Calculated properties

N-decorated O vacancy near the interface of amorphous Al2O3 on amorphous InGaZn4O7, distance from interface 2 into the amorphous Al2O3: 0.4 Å; HISS (remark: one site in one model; a nearby site is lower; a lower state of another sort isn't counted; includes a wider rearrangement of the stack; an unsure charge correction; a lower structure may be missing; not checked against measurements); passivation reaction energy (negative if exothermic) exchanging atoms with N2 molecules (Fermi level at mid-gap of amorphous InGaZn4O7) 3.15 eV; passivation reaction energy (negative if exothermic) from NH3, releasing 3/2 H2 (Fermi level at mid-gap of amorphous InGaZn4O7) 4.38 eV
an O vacancy with added N near the interface of amorphous SiO2 on amorphous InGaZnO4 (model 2), 3.2 Å into the amorphous InGaZnO4 from interface 1; r²SCAN (remark: one site in one model; a nearby site is lower; a lower state of another sort isn't counted; a lower structure may be missing; not checked against measurements); passivation reaction energy (negative if exothermic) exchanging atoms with N2 molecules (Fermi level at mid-gap of amorphous InGaZnO4) 1.07 eV; passivation reaction energy (negative if exothermic) from NH3, releasing 3/2 H2 (Fermi level at mid-gap of amorphous InGaZnO4) 2.06 eV